First-principles data

* Nb4Zn2C (Fd-3m): r2SCAN computed bandgap energy 0.00 eV
* CuCd2GaTe4 (copper cadmium gallium telluride) (I-4): HSE06 computed bandgap energy 1.32 eV
* AgNbO3 (R3c): HSE06 computed bandgap energy 3.70 eV; vs expt.: AgNbO3 (phase not stated): band gap 2.9 eV
* Pt3Ge2 (platinum germanide) (Pnma), hydrogen interstitial: r2SCAN binding energy (BE) of one additional H atom -0.74 eV, ΔV on adding one H atom 4.6 Å³, change in total magnetic moment of the cell on adding one H atom 0.00 μB
* BaSb2B2O7 (R32): r2SCAN+rVV10 mean atomic volume 13.6 Å3/atom
* RbHoP2O7 (P21/c): r2SCAN+rVV10 density 4.10 g/cm^3, decomposition energy ΔEd (compound minus competing phases) 21 meV atom⁻¹
* La-Pd-Al compound La3Pd2Al9 (Imm2): r2SCAN density 5.01 g/cm^3, decomposition energy ΔEd (compound minus competing phases) 65 meV atom⁻¹, E_coh per atom 4.35 eV per atom, density of states at the Fermi level 0.48 per eV per atom
* Pt-Au-Sn compound PtAu2Sn4 (C2/m): RPBE (remark: on (20−1)) areal double-layer capacitance Cdl from DFT-RPBE 16.1 μF/cm², RPBE potential of zero charge U_PZC -0.63 V
* Ba3SnO4 (barium tin oxide) (Pmn21): r2SCAN hole polaron level above the VBM 1.72 eV, self-trapping energy EST of a hole 0.54 eV
* BaAu3Si (barium gold silicide) (I4mm), (112) slab: r2SCAN (remark: on the Si side of (112), O next to Ba, H to Ba and Si) DFT-r2SCAN reaction barrier for H2O dissociation from the adsorbed molecular precursor 0.80 eV, energy barrier for dissociating gaseous H2O on the surface (r²SCAN) 0.04 eV, r2SCAN TS energy for H2O dissociation relative to the gas-phase molecule and clean surface 0.04 eV
* SnS2 (tin disulfide) (Fd-3m): r2SCANh total magnetic moment per atom 0.00 Bohr magnetons per atom
* Pd-Zn compound PdZn3 (Pm-3m): r2SCAN mean atomic volume 13.9 Å3/atom
* ScAlCO (10-10) (P63mc): HSE06, as a correction to r2SCAN+rVV10 ionisation energy calculated with HSE06 4.39 eV, EA (HSE06) 2.23 eV
* CuGa11Se30 (copper gallium selenide) (P1): HSE06 computed bandgap energy 0.68 eV
* Fe7Ni (Im-3m): r2SCAN density 8.08 g/cm^3, decomposition energy ΔEd (compound minus competing phases) 2 meV atom⁻¹, E_coh per atom 4.71 eV per atom, density of states at the Fermi level 0.29 per eV per atom
* Dy-Co-Sn compound DyCoSn (Pnma): r2SCAN+rVV10 ΔEf -0.54 eV per atom
* TaCu3 (Pmmn): r2SCAN ΔEf 0.10 eV per atom
* monoclinic iron phosphate: r2SCAN+U G-modulus 31 GPa, Young modulus 79 GPa
* DyCrO3 (Pnma): r2SCAN+rVV10 density 8.09 g/cm^3, decomposition energy ΔEd (compound minus competing phases) -85 meV atom⁻¹; vs expt.: density 7850 kg/m³
* Sr-Ir-Zn compound Sr4IrZn3 (Pmm2): PBEsol mean atomic volume 28.4 Å3/atom
* Sr2Hf7O16 (R-3): r2SCAN+rVV10 elongation of the equilibrium morphology 1.3, ECS flatness 1, percentage of total facet area from the dominant form in the equilibrium morphology 85 %, Wulff-shape surface energy Σγ_hkl A_hkl/ΣA_hkl 1.26 J/m2, energy of formation for a particle 5 nanometres in size -3.658 eV per atom, particle sphericity from the Wulff construction 0.836
* GdMgPd (P-62m): r2SCAN lowest E_f (antisite pair) 0.85 eV
* LaPdGe2 (lanthanum palladium germanide) (Cmcm): r2SCAN ΔEf -0.89 eV per atom
* Pd3Te2 (palladium telluride) (Cmcm): r2SCAN specific surface energy of the easiest face in its most favourable termination 0.41 J/m2, Φ (lowest-energy face, lowest-energy termination) 4.67 eV
* Sr4Mg4ZnCo3(PO4)8 (P1): r2SCAN+U mean atomic volume 11.8 Å3/atom
* Rh5GeSi2 (P2/m): r2SCAN ΔEf -0.68 eV per atom
* Cr3N (C2221): r2SCAN elongation of the equilibrium morphology 1.01, ECS flatness 1.04, Wulff-shape surface energy Σγ_hkl A_hkl/ΣA_hkl 2.01 J/m2, energy of formation for a particle 5 nanometres in size -0.089 eV per atom, particle sphericity from the Wulff construction 0.95, A({0001})/A_total from the Wulff construction 6.2 %
* Sb2Si3O9 (P63/m): r2SCAN+D4 (remark: without LO-TO splitting) highest-frequency Γ mode without LO–TO splitting 1087 1/cm
* Y3GeN2 (P63/mmc), (21-30) surface: r2SCAN+rVV10 E_vac − EF 2.63 eV
* Hf-Ir-Pd-Sn compound Hf7IrPd16Sn8 (Fm-3m): r2SCAN total magnetic moment per atom 0.00 Bohr magnetons per atom
* GeSe3 (P21/m): r2SCAN+rVV10 bulk modulus B 24 GPa; vs expt.: GeSe3 (amorphous): bulk modulus 12.3 GPa (293 K)
* Nb3B2 (niobium boride) (P4/mbm): r2SCAN+rVV10 bulk modulus B 249 GPa